{"formula": "LuBi2O4Cl", "sg": "P4/mmm", "xc": "DFT-r2SCAN", "formation energy per atom [eV/atom]": -2.2}
{"formula": "ThIr2Zn3", "sg": "P6/mmm", "xc": "DFT-r2SCAN", "formation energy per atom [eV/atom]": -0.5}
{"formula": "Na3SbTe4", "sg": "I-43m", "xc": "r2SCAN+rVV10", "formation energy per atom [eV/atom]": -0.6}
{"formula": "Ge2P", "sg": "F-43m", "xc": "DFT-r2SCAN", "formation energy per atom [eV/atom]": 0.0}
{"formula": "ScRhH4", "sg": "P4/mmm", "xc": "DFT-r2SCAN", "formation energy per atom [eV/atom]": -0.4}
{"formula": "V2O5", "sg": "P4/n", "xc": "r2SCAN+U+rVV10", "formation energy per atom [eV/atom]": -2.3, "experimental value": "V2O5 (Pmmn): formation enthalpy -373 kcal/mol (298 K)"}
{"formula": "ScP3O8F2", "sg": "C2", "xc": "DFT-r2SCAN", "formation energy per atom [eV/atom]": -2.8}
{"formula": "Sr(SCN)2", "sg": "P-4m2", "xc": "DFT-r2SCAN", "formation energy per atom [eV/atom]": -0.5}
{"formula": "PtBeSi", "sg": "Pnma", "xc": "DFT-PBE", "formation energy per atom [eV/atom]": -0.5}
{"formula": "RePtAl2", "sg": "Fm-3m", "xc": "DFT-PBEsol", "formation energy per atom [eV/atom]": -0.5}
{"formula": "MgNbNi2Sb2", "sg": "P-4m2", "xc": "DFT-r2SCAN", "formation energy per atom [eV/atom]": -0.4}
{"formula": "Li2BeCl4", "sg": "R-3", "xc": "DFT-r2SCAN", "formation energy per atom [eV/atom]": -1.9, "experimental value": "Li2BeCl4 (phase not stated): formation enthalpy -1320 kJ/mol (298 K)"}